DFT results

| crystal | symmetry | functional | result |
|---|---|---|---|
| C₆H₈Li₂O₁₀S₂ | #2 | r2SCAN+rVV10 | m*_DOS (electrons) 13 m₀; effective DOS Nc (T = 300 K) 1.2e+21 per cm³; energy distance from the lowest conduction band to the next 0.00 eV; effective mass of holes 12 m₀; DOS effective mass m*_DOS (holes) 10 m₀; VB effective density of states at 300 K 8.5e+20 per cm³ |
| InSnF₄ | #2 | DFT (r2SCAN) | m*_DOS (electrons) 3.8 m₀; effective DOS Nc (T = 300 K) 1.8e+20 per cm³; energy distance from the lowest conduction band to the next 0.78 eV; effective mass of holes 1.4 m₀; DOS effective mass m*_DOS (holes) 1.8 m₀; VB effective density of states at 300 K 6.1e+19 per cm³ |
| monoclinic KClO₃ | #11 | DFT (r2SCAN) | m*_DOS (electrons) 3.5 m₀; effective DOS Nc (T = 300 K) 1.7e+20 per cm³; energy distance from the lowest conduction band to the next 0.00 eV; effective mass of holes 9.5 m₀; DOS effective mass m*_DOS (holes) 11 m₀; VB effective density of states at 300 K 9.5e+20 per cm³ |
| Rb₄GeO₄ | #14 | DFT (r2SCAN) | m*_DOS (electrons) 0.40 m₀; effective DOS Nc (T = 300 K) 6.4e+18 per cm³; energy distance from the lowest conduction band to the next 1.47 eV; effective mass of holes 14 m₀; DOS effective mass m*_DOS (holes) 15 m₀; VB effective density of states at 300 K 1.5e+21 per cm³ |
| ordered SnSe₀.₅S₁.₅ | #166 | r2SCAN+rVV10 | m*_DOS (electrons) 0.66 m₀; effective DOS Nc (T = 300 K) 1.3e+19 per cm³; energy distance from the lowest conduction band to the next 0.00 eV; effective mass of holes 1.1 m₀; DOS effective mass m*_DOS (holes) 5.2 m₀; VB effective density of states at 300 K 3e+20 per cm³ |
| Ba₂BiAmO₆ | #12 | DFT (r2SCAN) | m*_DOS (electrons) 6.2 m₀; effective DOS Nc (T = 300 K) 3.9e+20 per cm³; gap to the next-higher conduction band in the same spin channel 0.06 eV; effective mass of holes 1.2 m₀; DOS effective mass m*_DOS (holes) 1.1 m₀; VB effective density of states at 300 K 2.7e+19 per cm³ |
| LiVO(PO4) | P-1 | r2SCAN+U | m*_DOS (electrons) 4.7 m₀; effective DOS Nc (T = 300 K) 2.6e+20 per cm³; gap to the next-higher conduction band in the same spin channel 0.03 eV; effective mass of holes 14 m₀; DOS effective mass m*_DOS (holes) 14 m₀; VB effective density of states at 300 K 1.4e+21 per cm³ |
| Li2CdCrCl6 | P1 | r2SCAN+U | m*_DOS (electrons) 9.9 m₀; effective DOS Nc (T = 300 K) 7.8e+20 per cm³; gap to the next-higher conduction band in the same spin channel 1.20 eV; effective mass of holes 16 m₀; DOS effective mass m*_DOS (holes) 12 m₀; VB effective density of states at 300 K 1e+21 per cm³ |